DFT results

We ran r2SCAN+SOC on YScS3 (space group Pnma) and found that its valence spin splitting is 0.00 meV, its valence spin splitting coefficient α is 0.00 eV Å, its conduction spin splitting is 0.00 meV and its conduction spin splitting coefficient α is 0.00 eV Å.

We ran r²SCAN on CeIr2Ge2 (space group P4/nmm) and found that its net magnetic moment is 0.16 μB/atom.

We ran r2SCAN+rVV10 shifted to the HSE06 gap on C30H30O6S2 (space group C2) and found that its refractive index at 589 nm (at 21° from c) is 1.73, its refractive index at 589 nm (along b) is 1.83 and its refractive index at 589 nm (at 44° from a) is 1.88.

We ran r2SCAN+rVV10 on C28H32N2Si2 (space group P-1) and found that its formation energy is -0.03 eV/atom.

When Sr2CdTcO6 (space group P-1) is calculated with r²SCAN, the field gradient Vzz (Tc) is 10.3 ×10²¹ V/m², the field gradient's asymmetry (Tc) is 0.54, the quadrupole coupling size (Tc) is 32.0 MHz and the highest NQR line (Tc) is 5.21 MHz.

When MnPd4Cu4 (space group I4/mmm) is calculated with r²SCAN, the formation energy is -0.19 eV/atom.

We ran r2SCAN+rVV10 on K3Y2PaS6 (space group C2/m) and found that its nearest neighbours (Pa–S) is 2.77 Å, its nearest neighbours (Y–S) is 2.77 Å and its nearest neighbours (K–S) is 3.15 Å.

We ran r²SCAN on Mg2IrSi2 (space group P4/mbm) and found that its absorption of a small sphere in water (400 to 700 nm) is 12 μm²/μm³ and its absorption of a small sphere in water (700 to 1350 nm) is 6.3 μm²/μm³.

We ran r²SCAN on HfNiPd2 (space group P4/mmm) and found that its bulk modulus is 196 GPa.

When K4CeDy3S8 (space group R-3m) is calculated with r2SCAN+rVV10, the mean electron effective mass is 0.66 m_e.

We ran r2SCAN shifted to the HSE06 gap on EuV2O6(IO3) (space group Pbcm) and found that its refractive index at 589 nm (along a) is 2.22, its refractive index at 589 nm (along b) is 2.17 and its refractive index at 589 nm (along c) is 2.10.

When ZrNi3P2 (space group C2/m) is calculated with r²SCAN, the interband ε2 (0.5 eV) is 62, the interband ε2 (0.75 eV) is 40, the interband ε2 (1 eV) is 31, the interband ε2 (1.25 eV) is 25, the interband ε2 (1.5 eV) is 19 and the interband ε2 (2 eV) is 19.

When Tm2NpN4 (space group Pbam) is calculated with r²SCAN, the distance to the next valence band of its spin is 0.00 eV.

When Ba2Ca2Sb2Se (space group I4/mmm) is calculated with r2SCAN+rVV10, the shear modulus is 22.7 GPa, the Young's modulus is 56.4 GPa, the Poisson ratio is 0.24, the density is 4.38 g/cm³, the hydrostatic bulk modulus is 36.6 GPa and the universal anisotropy index is 1.2.

When CaScTiIr2 (space group I-4m2) is calculated with r²SCAN, the states at Fermi level with spin-orbit coupling is 0.57 per eV per atom and the cohesive energy with spin-orbit coupling is 5.45 eV/atom.

When Ca8InN4 (space group I4/m) is calculated with r²SCAN, the mean Bader basin volume (Ca) is 15.9 Å³, the mean Bader basin volume (In) is 61.5 Å³ and the mean Bader basin volume (N) is 22.7 Å³.